Rb2ReBr6(110) (Fm-3m), 11.1 Å slab / HISS (remark: not the ground state) / ionisation energy: 7.4 eV
Zr10Ti2PdIn3 (Pmm2), two solute atoms far from each other / mBEEF / average DOS within approximately ±0.4 eV of the Fermi level: 1.063 states/eV per atom
RhNiCu2(100) (I-4m2), 5.5 Å slab / GGA-PBEsol / average DOS within approximately ±0.2 eV of the Fermi level: 1.415 states/eV per atom / degree of spin polarisation around E_F: -37.62 % / highest spin moment of any atom: 0.597 μB
La3Rh4Ga2(010) (C2/m), 8.4 Å slab / HSE / average DOS within approximately ±0.2 eV of the Fermi level: 0.541 states/eV per atom
ScSiSe3, Ge substituting for Si in a sheet, 1 in 8 / SG4 / calculated maximum bandgap in the neighbourhood of the Fermi energy: 1.075 eV / calculated E_gap (HOMO-LUMO): 1.075 eV
SnBiSe3 (R-3) / r²SCAN+D3(BJ) / enthalpy of formation: -0.4 eV/atom
ZrAu (P4/nmm), (001) surface, 12.6 Å film / SevenNet-0 (machine-learned potential) / E_surf: 1.8 J m⁻²
Sr2AgO2Br (R-3m), (11-20) surface, 4.0 Å film / PET-OMat-S (machine-learned potential) / E_surf: 0.5 J m⁻²